Crystal & Symmetry & System & Functional & Remark & Result \\
\hline
quartz (silicon dioxide) & P3221 & Te substitutional on O, global-minimum configuration found for each charge state & DD-r2SCAN & the supercell may bias an open shell's anisotropy; not checked against measurements & biaxial strain coefficient of the formation energy ((001) plane, tensile strain positive) in charge state +1, Fermi energy at the valence-band maximum -160 meV/%; strain derivative of the defect formation energy for uniaxial stress along [100] (tensile strain positive), charge state +1, EF at the VBM, minimum over defect orientations -123 meV/%; max. dE_f/dε over orientations (uniaxial stress ∥ [100], tensile ε > 0, q = +1, EF = E_VBM) -37 meV/% \\
structurally rearranged amorphous Si3N4 surface bearing NH2 and NH groups & - & one impact of a neutral 25 eV Ar atom, incident along the normal, on a line that passes 1.12 Å from N 4.2 Å below the top and 0.41 Å from Si 5.2 Å below the top, slab at 0 K, at the moment of the greatest force on the projectile & PBEsol on r2SCAN geometries & not checked against measurements; one trajectory, not a mean; a learned potential made the glass & E_pot relative to the resting slab plus the isolated projectile 7.72 eV \\
polar o-phase (Pca21) ZrO2 (001) film with 4 layers of metal ions and vacuum on both sides & - & polar axis: c, adsorbates: none, face labels: as-cut polarization & r2SCAN+rVV10 & not checked against measurements; the film left that phase as it relaxed, and what it became depends on the search & excess stress per surface in the direction of the 5.06 Å cell edge (positive values tensile) 1.39 N/m; surface excess stress per side of the slab, at right angles to the 5.06 Å cell axis (negative if compressive) 4.32 N/m; magnitude of the excess shear stress per face along the 5.06 Å cell edge 5.26 N/m \\
Hf-alloyed anatase TiO2 with 1 Hf on the Ti sublattice per 8 formula units & - & (101) film at +2% biaxial strain, space group P1, the ideal anatase cell's axes, single domain at 0 K and fixed strain & DFT-PBEsol & the same calculation in r2SCAN+rVV10 missed its lab check; the cell is polar, so this may be a frozen ferroelectric's response; r2SCAN+rVV10 missed a lab check of how strain shifts anatase's soft mode & field-induced polarization perpendicular to the film at 1 MV/cm, for the softer field polarity 4.84 μC/cm2; capacitive energy density at 1 MV/cm (E ⊥ film plane, softer bias direction) 2.38 J/cm³ \\
gas-phase reaction B(OMe)3 + NH3 → B(NH2)(OMe)2 + MeOH & - & - & transition-state theory on CCSD(T)//PBE0-D3(BJ) & not checked against measurements; the barrier from the reactants' complex may be much higher & common logarithm of the pseudo-unimolecular rate constant in s⁻¹ at 200 °C with the co-reactant at 100 Pa -9.7; common logarithm of the pseudo-unimolecular rate constant in s⁻¹ at 300 °C with the co-reactant at 100 Pa -7.5; common logarithm of the pseudo-unimolecular rate constant in s⁻¹ at 400 °C with the co-reactant at 100 Pa -6.0 \\
an isolated pair of neutral Fe and Pb atoms & - & lowest electronic state found, spin-unrestricted & scalar-relativistic r2SCAN & spin-contaminated, so the true ground state's may differ & number of spin-up minus spin-down electrons with the atoms 1.2 Å apart 2; number of spin-up minus spin-down electrons with the atoms 1.3 Å apart 0.00; number of spin-up minus spin-down electrons with the atoms 1.4 Å apart 2; number of spin-up minus spin-down electrons with the atoms 1.5 Å apart 2; number of spin-up minus spin-down electrons with the atoms 1.6 Å apart 2; number of spin-up minus spin-down electrons with the atoms 1.8 Å apart 2 \\
Pd2In3 & P-3m1 & - & TASK & not checked against measurements & ballistic-limit conductance per cross-sectional area, current crossing the (0001) plane 0.421 ×10¹⁵ S/m²; ballistic-limit conductance per cross-sectional area, current crossing the (10-10) plane 0.538 ×10¹⁵ S/m²; ballistic-limit conductance per cross-sectional area, current crossing the (11-20) plane 0.523 ×10¹⁵ S/m²; ballistic-limit conductance per cross-sectional area, current crossing the (10-11) plane 0.516 ×10¹⁵ S/m²; ballistic conductance per area, mean over all planes 0.505 ×10¹⁵ S/m² \\
Pca21-phase ZrO2 doped with 6.25% La and 3.12% Ge (cation-site basis) and containing 1.56% compensating O vacancies (O-site basis) & - & mechanically free, single Zr29La2GeO63 SQS, monodomain, long axis as 1, polarization as 3, sign of P taken from the fluorite reference & DFT-PBEsol & not checked against measurements & stiffness matrix element C44 59 GPa; stiffness matrix element C55 54 GPa; stiffness matrix element C66 83 GPa \\
hexagonal cobalt (Co) & P63/mmc & prismatic edge ⟨a⟩ dislocation, b = 1/3⟨11-20⟩, line direction [0001], slip plane (1-100), dislocation dipole with 20 Å core separation & RPBE & not checked against measurements & minimum Voronoi atomic volume deviation from the bulk value in the core region -3.8 %; maximum Voronoi volumetric strain of an atom in the core, relative to bulk 18.6 %; edge-component core width (25%–75% of the slip) 6.6 Å \\
tetragonal Mo3B2 & P4/mbm & - & rev-vdW-DF2 & not checked against measurements & formation enthalpy at 298 K including harmonic vibrational contributions -0.398 eV atom⁻¹ \\
amorphous In-Ga-Zn oxide (In:Ga:Zn = 2:1:2) & - & O atom (bonded to 3 In and 1 Ga; 3.25 Å from the defect) at an O vacancy holding two H (charge +2; as one H on metal and a hydroxyl; the missing O was bonded to 1 In, 1 Ga and 2 Zn; nearest metals Zn at 1.8 Å, Zn at 2.0 Å, Ga at 2.2 Å, In at 2.9 Å and Zn at 3.3 Å) & HSE06 on r2SCAN geometries & such values missed their lab check; a learned potential made the glass & ¹⁷O QCC (C_Q) 2.95 MHz \\
amorphous Ga2O3 & - & Ga atom (bonded to 4 O at 1.84 to 1.90 Å), defect-free, quenched sample 1 & r2SCAN with semicore states & such values missed their lab check; a learned potential made the glass & gallium-71 quadrupolar coupling C_Q 17.6 MHz \\
clean Ag(111) & - & ordered monolayer of the thiol C12H26S (R-SH → RS* + ½ H2, R = dodecyl), grafting density 5.56 molecules/nm², 2 per simulation cell & r2SCAN+rVV10 on rev-vdW-DF2 geometries & this kind of calculation missed its lab check; without the metal adatoms that real thiolates bind; such changes were mostly too negative & ΔΦ -0.85 eV \\
adsorbed Co(CO)2(NO) on the Si-terminated (111) surface of CoSi2 at a preadsorbed Si coverage of 16.1 atoms nm⁻² & - & lateral cell area: 1.12 nm² & rev-vdW-DF2 & - & nearest surface Si distance from adsorbate Co 2.27 Å; nearest surface Si distance from adsorbate O 1.84 Å; largest Co-C bond length inside the adsorbate 1.78 Å; C–O bond distance in the adsorbate 1.15 Å; Co–N bond distance in the adsorbate 1.63 Å; N–O bond distance in the adsorbate 1.27 Å \\
gas-phase dissociation Te(tBu)F → TeF + tBu & - & - & ωB97M-V//ωB97X-D3(BJ) & not checked against measurements & bond cleavage energy at 0 K 2.09 eV \\
the gas-phase reaction NH3 + Si(CH3)(OSiH3)3 → CH4 + Si(NH2)(OSiH3)3 & - & second reactant: a molecular model of a methyl; surface modeled: a low-k organosilicate & ωB97X-D3(BJ) & - & entropy of reaction at 298 K and 1 bar 8.3 J/(mol K); change in zero-point energy on reaction -1.6 kJ mol⁻¹ \\
IrCl(CO)3* → IrCl(CO)2* + CO* step on the Si-terminated IrSi(011) surface, indexed with b < a < c & - & - & harmonic transition-state theory on RPBE//rev-vdW-DF2 & it probably has a faster way to split & log10 of the forward rate constant in s⁻¹ at 200 °C 12.5; log10 of the forward rate constant in s⁻¹ at 300 °C 12.6; log10 of the forward rate constant in s⁻¹ at 400 °C 12.6; log10 kb (s⁻¹ per site, unit coverages) at 300 °C 6.7; log₁₀ of the surface reaction probability per collision from the gas phase at 300 °C 0.0 \\
AbA/BaB/AcA/CbC/BcB-stacked 5-layer WS2 & - & bottom-up stacking notation, uppercase anions & r2SCAN+rVV10 & not checked against measurements & electrostatic potential offset of layer 5 relative to layer 4 (averaged over each layer's atoms, layers labelled from the bottom) -7.5 mV; upward e⁻ transfer (layer 4 → layer 5) 0.05 ×10¹² cm⁻² \\
N2H4* dissociation to 2 NH2* on Rh(111) & - & - & rev-vdW-DF2 & - & N···N distance in the TS, breaking bond 2.05 Å; magnitude of the imaginary vibrational wavenumber at the saddle point, slab kept rigid 218 cm-1; q_Bader(ads) at the TS -0.09 e; E_ZPE(TS) − E_ZPE(IS) -0.12 eV \\
cubic titanium monocarbide (TiC) & Fm-3m & (100)-oriented surface, 17.3 Å thick slab, relaxed (1×1) surface cell, cleaved between planes 2.16 Å apart, both surfaces terminated by Ti and C, Ti atom 2.21 Å below the topmost atom & DFT-r2SCAN & - & outward displacement from the ideal bulk position -0.02 Å; lateral displacement relative to the bulk-terminated position 0.00 Å; partial charge from Bader analysis 1.77 e; shortest Ti-C interatomic distance 2.132 Å \\
a-InGaZnO (In:Ga:Zn = 2:1:1) & - & Zn atom (bonded to 4 O; 3.47 Å from the defect) at interstitial H (charge -1; as a hydroxyl; nearest metals Zn at 2.5 Å, Zn at 2.6 Å, In at 2.6 Å, In at 2.8 Å and Ga at 2.8 Å) & DFT-r2SCAN & such values missed their lab check; a learned potential made the glass; metals trap two of the electrons, and in HSE06 such forms are almost never as stable as charge +1; includes a lasting rearrangement of the glass; the sign means little, as η is near 1 & C_Q(⁶⁷Zn) -27.2 MHz; electric field gradient asymmetry parameter 0.98 \\
hydroxylated rutile SnO2(110), with 4.7 terminal OH and 4.7 bridging OH per nm², after adsorbing 1.6 HCl per nm² & - & 1.29 nm² cell & r2SCAN+rVV10 & from a provisional projection; sensitive to the slab's thickness & mean H-O ICOHP for added hydrogen bonded to 1 O -7.93 eV; ICOBI-derived mean bond order of H–O bonds formed by added H having 1 O in the first coordination shell 0.59 \\
reaction Sc(MeCp)3(g) + 3 Al(CH3)3(g) → Al3Sc(s) + 3 cyclo[C(CH2)CHCHCHCH](g) + 9/2 C2H4(g) + 6 H2(g) & - & - & rev-vdW-DF2 & this method missed its lab check, putting depositions too far uphill & electronic energy of reaction 9.97 eV; ΔrG at 200 °C, pi = 1 bar for every gas 3.59 eV; ΔrG at 300 °C, pi = 1 bar for every gas 2.52 eV; ΔrG at 400 °C, pi = 1 bar for every gas 1.44 eV \\
4H-silicon carbide & - & Ge substitutional on Si paired with the C vacancy, 4H polytype, charge +2, on the C site with 4 Si at 1.89 Å and the Si site with 4 C at 1.89 to 1.90 Å, atom: Ge with 3 C at 1.95 to 1.96 Å, part of the defect & DFT-r2SCAN & the vacancy's electrons may be shared out unevenly & ground-state partial charge on germanium from Bader analysis 1.04 e \\
the gas-phase reaction GaCp3 → GaCp2 + Cp & - & - & r2SCAN-D4//PBE0-D3(BJ) & not checked against measurements; a species has a lower, rearranged form & BDE at 298 K 234.8 kJ mol⁻¹ \\
gaseous nitrogen trifluoride (NF3) & - & N atom (bonded to 3 F), isolated gas-phase molecule & RPBE ΔSCF on r2SCAN+rVV10 geometries & - & N 1s core-electron binding energy (CEBE) relative to vacuum after calibration to a single measured line 413.88 eV; N 1s XPS peak shift in binding energy, referenced to N with 3 bonded H neighbours in NH3 vapour 8.36 eV \\
gas-phase reaction CoCp(CO)2 + C6H5OH → Co(OC6H5)(CO)2 + CpH & - & second reactant: a molecular model of a phenolic hydroxyl; surface modeled: an oxidised carbon mask, or a resist & ωB97X-D3(BJ) & a ground state's spin is unsure & entropy of reaction at 298 K and 1 bar 44.4 J/(mol K); change in zero-point energy on reaction -13.4 kJ mol⁻¹ \\
single Sb atom on S-deficient freestanding monolayer 1H-WS2, one S atom removed from the top surface & - & adsorption site on approach from below & r2SCAN+rVV10 & - & atoms-in-molecules (AIM) charge on Sb 0.07 e; Sb magnetic moment (Hirshfeld) 2.72 μ_B; total spin moment M_tot 3 μ_B; nearest-neighbour Sb–S distance 3.63 Å \\
gallium(III) arsenide (GaAs) & - & antisite As on the Ga sublattice paired with the Ga vacancy, q = -1 & DFT-r2SCAN & - & Q_As (Bader, single atom at r = 1.2 Å from the defect centre) -0.24 e; Q_As (Bader, single atom at r = 2.0 Å from the defect centre) 0.06 e; 2-atom average of the As net atomic charge (Bader) at 3.0 Å from the defect center -0.52 e; 2-atom average of the As net atomic charge (Bader) at 3.2 Å from the defect center -0.45 e; 2-atom average of the Ga net atomic charge (Bader) at 3.3 Å from the defect center 0.63 e; 2-atom average of the Ga net atomic charge (Bader) at 3.4 Å from the defect center 0.62 e \\
Pt(111) with 5.6 Cl per nm² on its terrace & - & etch step *PtCl2 + *Cl → PtCl3(g) (the Pt is an adatom, and takes Cl from the terrace), 1.07 nm² cell & r2SCAN+rVV10 & not checked against measurements; its electronic state is in doubt & energy barrier 0.49 eV; reverse barrier height referenced to the adsorbed products 0.51 eV \\
low-density amorphous InGaZnO4 (4.75 g/cm³) with one O atom replaced by Cl & - & oxygen site, original nearest neighbors: Zn 2.06 Å, In 2.07 Å, In 2.09 Å & DFT-HSE06 & a learned potential made the glass; not checked against measurements; one site in one model; the ion has left its site, so it's more like an interstitial near a neutral vacancy & (+/−) CTL below the CBM 0.04 eV \\
the reaction CHCHCHCHCC* → CCHCHCHCC* + H* on Cu(111) & - & - & harmonic transition-state theory on r2SCAN+rVV10//rev-vdW-DF2 & the same calculation in rev-vdW-DF2 missed its lab check on barriers & log10 of the forward rate constant in s⁻¹ at 200 °C 5.4; log10 of the forward rate constant in s⁻¹ at 300 °C 6.7; log10 of the forward rate constant in s⁻¹ at 400 °C 7.7; log10 kb (s⁻¹ per site, unit coverages) at 300 °C 6.5 \\